r2SCAN meta-GGA predicts that the (011) surface of Mg4Ag2Ga5 [P2/m] has a surface energy σ of 0.76 J m-2.
RPBE predicts that a (001)-oriented surface of NdCo₂B₂ (neodymium cobalt boride) [I4/mmm, no. 139] has a RPBE molecular adsorption energy of CO of -1.38 eV.